First-principles data

HSE06 on r2SCAN geometries predicts that an H atom (neighbours Zn at 1.65 Å (which has 3 O), Zn at 1.95 Å (5 O); nearest O at 2.69 and 2.78 Å) at an O vacancy holding one H (charge 0; as H on metal; the missing O was bonded to 1 In, 1 Ga and 1 Zn; nearest metals Ga at 2.0 Å, In at 2.0 Å, Zn at 2.1 Å, Zn at 2.8 Å and Ga at 3.0 Å) in InGaZnO4 (amorphous, quench rate = 3 K/ps) (remark: not checked against measurements; a learned potential made the glass; it may ionize in a larger cell; this form is never the stable one in HSE06) has an isotropic part of the ¹H hyperfine tensor of 135 MHz, a principal hyperfine parameter Aii of ¹H (smallest in magnitude) of 132 MHz, a ¹H hyperfine interaction along the principal axis of second-strongest coupling of 132 MHz and an A_max(¹H) (hyperfine principal value of largest magnitude) of 141 MHz.

r2SCAN predicts that an H atom (neighbours Zn at 1.79 Å (which has 5 O); nearest O at 2.39 and 2.60 Å) with the most spin in its sphere at interstitial H (charge 0; as H on metal; nearest metals Zn at 1.8 Å, Ga at 2.8 Å, Zn at 2.9 Å, Zn at 3.0 Å and Zn at 3.2 Å) in amorphous In-Ga-Zn-O (In:Ga:Zn = 1:3:6) (remark: a learned potential made the glass; the structure isn't a minimum in HSE06; this form is never the stable one in HSE06) has an isotropic part of the ¹H hyperfine tensor of 1142 MHz, a principal hyperfine parameter Aii of ¹H (smallest in magnitude) of 1140 MHz, a ¹H hyperfine interaction along the principal axis of second-strongest coupling of 1142 MHz and an A_max(¹H) (hyperfine principal value of largest magnitude) of 1145 MHz.

HSE06 on r2SCAN geometries gives an H that isn't a hydroxyl's at interstitial H (charge 0; with a neutral H atom or a hole on O) in amorphous Ga-Zn oxide (Ga:Zn = 5:1) (remark: a learned potential made the glass; such forms are almost never the stable ones) a ⟨a_iso(¹H)⟩ over 5 sites of 1157 MHz, a lowest ¹H A_iso among 5 sites of 1108 MHz, a max. a_iso(¹H) over 5 sites of 1204 MHz and a standard deviation (1σ) of the ¹H isotropic hyperfine coupling constant over 5 sites of 44 MHz.